Calculated properties

crystal, symmetry, method, calculated band gap [eV]
ZrSiC2, R3m, HSE06@PBE, 1.8
BeGeAs2, R3m, GGA-PBEsol, 0.0